substitutional Sb on the Ni site 4.4 Å below the Ni-terminated δ-Ni2Si(100) surface, c > a > b cell setting
functional: rev-vdW-DF2
remark: run without spin, though it may be magnetic
z(Sb) − z(top atoms of clean surface): -4.19 Å
off-site displacement of Sb: 0.23 Å
nearest-neighbor Sb–Ni distance: 2.53 Å
nearest-neighbor Sb–Si distance: 2.65 Å
q_Bader(Sb): 0.33 e
largest shift in a host atom's position: 0.60 Å

stepped Rh(211) with one Rh atom at a depth of 0.7 Å replaced by Sb
functional: rev-vdW-DF2
z(Sb) − z(top atoms of clean surface): -0.40 Å
off-site displacement of Sb: 0.33 Å
nearest-neighbor Sb–Rh distance: 2.69 Å
q_Bader(Sb): 0.54 e
largest shift in a host atom's position: 0.06 Å

Al-terminated Al3Ti(110) slab with Sb substituted at one Al site 4.0 Å below the surface
functional: rev-vdW-DF2
z(Sb) − z(top atoms of clean surface): -3.93 Å
off-site displacement of Sb: 0.04 Å
nearest-neighbor Sb–Ti distance: 2.70 Å
nearest-neighbor Sb–Al distance: 2.95 Å
q_Bader(Sb): -1.20 e
largest shift in a host atom's position: 0.11 Å

Sb in place of one Si atom 4.2 Å below the Ru/Si-terminated CsCl-type RuSi(110) surface
functional: rev-vdW-DF2
z(Sb) − z(top atoms of clean surface): -4.17 Å
off-site displacement of Sb: 0.04 Å
nearest-neighbor Sb–Ru distance: 2.58 Å
nearest-neighbor Sb–Si distance: 2.99 Å
q_Bader(Sb): 0.69 e
largest shift in a host atom's position: 0.14 Å

substitutional Sb at the Pt site 1.0 Å below the Si-terminated PtSi(011) surface, b < a < c setting, Sb relaxes off-site
functional: rev-vdW-DF2
z(Sb) − z(top atoms of clean surface): 0.61 Å
off-site displacement of Sb: 1.80 Å
nearest-neighbor Sb–Si distance: 2.82 Å
nearest-neighbor Sb–Pt distance: 2.83 Å
q_Bader(Sb): 0.35 e
largest shift in a host atom's position: 0.61 Å